First-principles data

[Hg(CH2N5)(OH)(H2O)] dissolved in water (T-shaped, singlet, ligand bound by 1 ring N; ligand, in any protonation state: 5-aminotetrazolate) was studied in ωB97M-V/SMD//B3LYP-D4 with no outer waters, where its Hg–N(ring) Wiberg bond index equals 0.41 and its WBI(Hg–OH) equals 0.46.